Calculated properties

crystal & symmetry & theory & G-modulus [GPa] & modulus of elasticity [GPa] \\
\hline
Na$_{3}$LaO$_{3}$ & R$\bar{3}$, no. 148 & r2SCAN+rVV10 & 35 & 89 \\